Calculated properties

We ran DFT (r2SCAN) on face-centered cubic gold (uniaxial [001] strain of -1.5%) (remark: doubtful: the k-mesh, or the interpolation on it, may be too coarse) and found that its E_strain is -0.629 meV/atom and its axial stress under uniaxial loading (tensile positive) is 0.179 GPa.
When Ti2CSi MAX phase (+0.5% isotropic strain within the (0001) plane) is calculated with HISS, the E_strain is 0.798 meV/atom and the average of the two in-plane principal stresses (tension taken as positive) is 1.995 GPa.
When In3GaAlSb5 (R3m) (+4.5% shear strain between [0001] and [1-100]) is calculated with HSE12s+SOC, the E_strain is 4.954 meV/atom and the shear stress is 1.078 GPa.
We ran PET-OMat-S (machine-learned potential) on intermetallic RuCoNiAl3 (P4mm) (+1% isotropic strain within the (001) plane) and found that its E_strain is 2.205 meV/atom and its average of the two in-plane principal stresses (tension taken as positive) is 2.827 GPa.
When CdBeZn2S4 (cadmium beryllium zinc sulfide) (P3m1) (+4.5% shear, axes [1-100] and [0001]) is calculated with PBEsol+D3(BJ), the E_strain is 2.886 meV/atom and the shear stress is 1.099 GPa.
We ran PET-OMat-S (machine-learned potential) on alpha-magnesium sesquicarbide (-2.4% isotropic strain within the (001) plane) and found that its E_strain is 8.503 meV/atom and its average of the two in-plane principal stresses (tension taken as positive) is -4.421 GPa.
When Zn2HgSe2Te (Cm) (+0.75% shear strain between [100] and [010]) is calculated with DFT-PBEsol, the E_strain is 0.072 meV/atom and the shear stress is 0.131 GPa.
We ran DFT-PBEsol on In2Al2N3P (Cm) (+1.5% uniaxial strain along [001], other dimensions held) and found that its E_strain is 2.147 meV/atom and its axial stress under uniaxial loading (tensile positive) is 3.030 GPa.
When In6P4SbAs (Cm) (+3% isotropic strain within the (010) plane) is calculated with SevenNet-0 (machine-learned potential), the E_strain is 12.35 meV/atom and the average of the two in-plane principal stresses (tension taken as positive) is 2.253 GPa.
When BaLaS2F (P4/nmm) (+0.5% isotropic strain within the (100) plane) is calculated with DFT-PBEsol, the E_strain is 0.378 meV/atom and the average of the two in-plane principal stresses (tension taken as positive) is 0.480 GPa.
When PbSnS2 (lead tin sulfide) (R-3m) (+1% isotropic strain within the (0001) plane) is calculated with DFT (r2SCAN), the E_strain is 1.263 meV/atom and the average of the two in-plane principal stresses (tension taken as positive) is 0.842 GPa.
When ScAlN2 (P-4m2) (+2% biaxial strain in the (001) plane, other dimensions held) is calculated with WC, the E_strain is 10.51 meV/atom and the average of the two in-plane principal stresses (tension taken as positive) is 6.517 GPa.